Simulation summary

DFT-PBEsol run on zinc-blende gallium monophosphide [F-43m], silicon replacing gallium, x_Si = 12.5% finished: lattice constant a = 5.420 Å, mean distance between the dopant and its 4 nearest neighbours = 2.302 Å, ΔV/V (per-atom volumes) = -1.042 %
DFT-PBEsol run on (110) cubic aluminum monophosphide surface, 15.6 Å thick finished: CBM depth below vacuum = 4.54 eV
rev-vdW-DF2 run on orthorhombic germanium(II) selenide, freestanding sheet, 3-layer-thick film finished: average nearest-neighbor distance ⟨d_NN⟩ = 2.562 Å, height difference Δz between the highest and lowest atoms = 13.67 Å, average spacing between neighboring layers = 5.541 Å
r2SCAN+SOC run on cubic Mo6InAs [Pm-3], gallium replacing indium, 1/4 substitution finished: near-Fermi-level density of states (DOS, window half-width ≈ 0.4 eV) = 0.499 states/eV per atom